Simulation summary

tetragonal SiS2 (space group I-42d, #122) (-3% uniaxial strain along [001]) was studied in GLLB-SC, where its computed E_g (direct) equals 5.459 eV.
Within GGA-PBEsol, Ba2PbSnO6 (space group C2/m) is found to have an enthalpy of formation of -2.0 eV atom⁻¹.
Within GGA-PBEsol, TiSe (space group P63/mmc) (+1% uniaxial strain along [0001]) is found to have a mean strain normal to the load axis of -0.350 %.
ordered V3Al0.5Ga0.5 (space group Pm-3, #200) was studied in AM05 (remark: doubtful: it includes the strain energy of another functional's geometry), where its enthalpy of formation equals -0.2 eV atom⁻¹.
MgY4Se7 (space group Cm, #8) (+3% uniaxial strain along [010], other dimensions held) was studied in DD-RSH-CAM, where its computed E_g (direct) equals 2.304 eV.
Within DD-r²SCANH, ordered In0.25Al0.75Se (space group P63mc, #186) (at 4.5 GPa) is found to have a computed band gap of 1.7 eV.
Within r²SCAN+D3(BJ), Li2Ga2Se3Te (space group C2, #5) (+2% biaxial strain in the (010) plane) is found to have a computed E_g (direct) of 2.431 eV.
Within CHGNet 0.3.0 (machine-learned potential), Cr2Mn (space group Cmcm) is found to have a lowest zone-centre optic mode frequency (negative when imaginary) of -25.54 cm-1.
Within r²SCAN, ordered MgSe0.5S1.5 (space group Pm, #6) is found to have a mean atomic volume of 22 A^3/atom.
Within GGA-PBEsol, Hf2TaVC4 (space group I4/mmm, #139) is found to have a DOS near E_F (about ±0.2 eV) of 0.395 states/eV per atom, an arithmetic mean of the Voigt and Reuss shear moduli of 202.4 GPa, a Young's modulus (Voigt–Reuss–Hill average) of 489.1 GPa, a stiffness matrix element C11 of 609.7 GPa, a stiffness matrix element C12 of 115.5 GPa and a stiffness matrix element C13 of 121.2 GPa.
Within GGA-PBEsol, Cu3Se2 (space group R32, #155) (on the lattice of Pd3Se2) (remark: doubtful) is found to have a room-temperature resistivity of 211 μΩ-cm.
Nb2WB6 (space group R-3m, #166) (on the lattice of Mo2WB6) was studied in PET-OMat-S (machine-learned potential) (remark: without LO-TO splitting), where its top zone-centre optical mode equals 895 cm-1.